Simulation summary

Rb4I3Cl [Pm-3m]; PET-OMAD-S (machine-learned potential); RbCl–RbI mixing energy (Fm-3m endmembers as reference) 28.82 meV/atom